formula & symmetry & case & functional & remark & result \\
\hline
cubic HgDy (110) surface & Pm-3m & 7.8 Å thick layer & PBEsol & - & surface energy γ 0.78 J m-2 \\
cubic CrLaF6 (001) surface & Fm-3m & 12.6 Å thick layer & PBEsol+U & - & theoretical band-gap energy 2.34 eV \\
trigonal ZnCdMg2Se4 (11-20) surface & P3m1 & 6.3 Å thick layer & PBEsol & - & theoretical E_g^dir 2.265 eV \\
tetragonal Pd2ScLa (110) surface & P4/mmm & 4.8 Å thick layer & r2SCAN & - & WF 2.84 eV \\
rhombohedral Ni2Fe2Mn & R-3m & - & HSE06 & doubtful: it includes the strain energy of another functional's geometry & ΔH_f -0.05 eV per atom \\
monoclinic Hf2Te (100) surface & C2/m & 22.6 Å thick layer & SOGGA & - & D(E) averaged from about 0.2 eV below to about 0.2 eV above E_F 0.753 states/eV per atom \\
hexagonal Al3IrMg2 (10-10) surface & P63/mmc & 4.5 Å thick layer & HSE06 & - & theoretical band-gap energy 0.00 eV \\
tetragonal Ni2CoMn & P4/mmm & - & MEAM (force field) & - & Hill-averaged shear modulus G_H 74.38 GPa; Hill Young's modulus E_H 196.3 GPa; C11 244.4 GPa; C12 141.9 GPa; C13 151.4 GPa; C33 258.3 GPa \\
AgZnGaTe3 & Cm & - & AM05 & doubtful: it includes the strain energy of another functional's geometry & ΔH_f -0.22 eV per atom \\
monoclinic Mo7W5 & P2/m & neutral missing W atom (site 3 of 4), 24-atom cell, W-rich growth conditions & vdW-DF-cx & doubtful: it includes the strain energy of another functional's geometry & energy of formation 3.41 eV \\
pyrite-type lead dioxide & Pa-3 & Nb on the Pb site, on 1 of 16 sublattice sites & HSE06 & - & theoretical E_gap (HOMO-LUMO) 0.000 eV \\
L12 Rh3V (111) surface & - & 8.7 Å thick layer & r2SCAN+D3(BJ) & - & WF 5.06 eV \\